First-principles data

Within PBEsol, Al<sub>4</sub>Ni<sub>15</sub>Ge (P4/mmm) (remark: doubtful) is found to have a density of states within about 0.4 eV of the Fermi level of 0.813 states/eV per atom and a spin polarisation near the Fermi level of -24.18 %.
cubic TiCdO<sub>3</sub> (cell parameters taken from EuTiO<sub>3</sub>) was studied in LDA (VWN) (remark: doubtful), where its density of states within about 0.2 eV of the Fermi level equals 0.037 states/eV per atom.
PbSe (P6<sub>3</sub>/mmc) was studied in PBEsol, where its electron effective mass equals 0.22 m_e. As measured, PbSe (Fm-3m) has an electron mass of 0.07 m_e (300 K).
Within EAM (force field), hcp Ru (P6<sub>3</sub>/mmc) (-1.6% biaxial strain parallel to (10-10)) is found to have a lowest optical phonon at the zone centre (negative if imaginary) of 126.1 cm⁻¹.
Within PBEsol, NbRuSr<sub>2</sub>O<sub>6</sub> (C2/m) (+1.6% biaxial strain parallel to (001)) is found to have a volume of 12.6 Å³/atom.
Within r2SCAN, MoW<sub>5</sub>TiTa (R3m) is found to have a density of states within about 0.2 eV of the Fermi level of 0.549 states/eV per atom.
Within PET-MAD-S 1.6 (machine-learned potential), La<sub>2</sub>SbF<sub>2</sub>Cl (P4mm) (cell parameters taken from La<sub>2</sub>AsF<sub>2</sub>Cl) is found to have an elastic constant C44 of 28.42 GPa.
ordered SrSn<sub>0.5</sub>Ge<sub>0.5</sub>F<sub>4</sub> (P4mm) (cell parameters taken from Ba<sub>2</sub>SnGeF<sub>8</sub>) was studied in r2SCAN+rVV10, where its theoretical smallest direct gap equals 4.328 eV.